Within r2SCAN, ordered W0.5Mo0.5Ni (P4/mmm) is found to have a bulk modulus of 266 GPa.
Within PBEsol, Cd8Ge (I4/mmm) is found to have a bulk modulus of 62 GPa.
LaFe2Sn (P63/mmc) was studied in r2SCAN (remark: doubtful), where its bulk modulus equals 72 GPa.
Within PBEsol, ScTaNb (P3m1) is found to have a bulk modulus of 132 GPa.
Ti3ZrO (Pm-3m) was studied in MACE-MPA-0 (machine-learned potential), where its bulk modulus equals 131 GPa.
Sc3CrN (Pm-3m) was studied in HSE06 (remark: not the ground state), where its bulk modulus equals 106 GPa.
Within r2SCAN, Sr2PtGe (R3m) is found to have a bulk modulus of 25 GPa.
Within MACE-MPA-0 (machine-learned potential), Ge6Se5Te (C2/m) is found to have a bulk modulus of 33 GPa.
CrTa4NbB6 (P2/m) was studied in r2SCAN, where its bulk modulus equals 256 GPa.
Within r2SCAN, CdZr3Se (Cmcm) is found to have a bulk modulus of 103 GPa.
Within LDA, TiS2 (P63mc) is found to have a bulk modulus of 51 GPa. When TiS2 (P-3m1) is measured, the bulk modulus is 45.9 GPa.
Within PET-OMat-S (machine-learned potential), MoAs (P63/mmc) is found to have a bulk modulus of 170 GPa.
FeCo2Rh (Pnma) was studied in PET-OMat-S (machine-learned potential), where its bulk modulus equals 14 GPa.
Within PET-OMat-S (machine-learned potential), CoPtZnO4 (Imma) is found to have a bulk modulus of 134 GPa.
MgHgSeTe (Pmm2) was studied in PET-MAD-S 1.6 (machine-learned potential), where its bulk modulus equals 42 GPa.
Within PBEsol, KLuO2 (P63/mmc) (at a pressure of 10 GPa) is found to have a bulk modulus of 136 GPa.